Simulation summary

crystal & symmetry & theory & orbital moment of the most magnetic atom in r2SCAN [μB] \\
\hline
Ba3FeOsO7 & I4mm & r2SCAN with spin-orbit coupling in second variation & 0.017 \\
FeInO3 & R3m & r2SCAN with spin-orbit coupling in second variation & 0.013 \\
LuCo2 & P63/mmc & r2SCAN with spin-orbit coupling in second variation & 0.093 \\
triclinic OsSBr$_7$ & P1 & r2SCAN with spin-orbit coupling in second variation & 0.045 \\
Cs2CrCl5 & P4/mmm & r2SCAN with spin-orbit coupling in second variation & -0.022 \\
orthorhombic TaCoP & Pnma & r2SCAN with spin-orbit coupling in second variation & 0.044 \\
tetragonal LuMnGe & P4/nmm & r2SCAN with spin-orbit coupling in second variation & 0.001 \\
W2FeB2 & P4/mbm & r2SCAN with spin-orbit coupling in second variation & 0.123 \\
cubic Rb$_2$ReI$_6$ & Fm$\bar{3}$m & r2SCAN with spin-orbit coupling in second variation & -0.013 \\
tetragonal WCo$_7$P$_2$ & I4/mmm & r2SCAN with spin-orbit coupling in second variation & 0.067 \\
AuCrS2 & R-3m & r2SCAN with spin-orbit coupling in second variation & -0.022 \\
orthorhombic TaMnSi & Pnma & r2SCAN with spin-orbit coupling in second variation & 0.065 \\
cubic Ba$_2$FeOsO$_6$ & Fm$\bar{3}$m & r2SCAN with spin-orbit coupling in second variation & 0.051 \\
Mn4Bi3Sb & P-6m2 & r2SCAN with spin-orbit coupling in second variation & 0.048 \\
cubic MnCoRhGa & F$\bar{4}$3m & r2SCAN with spin-orbit coupling in second variation & 0.015 \\
rhombohedral Li$_3$Cr$_3$Te$_4$I$_4$ & R3m & r2SCAN with spin-orbit coupling in second variation & 0.030 \\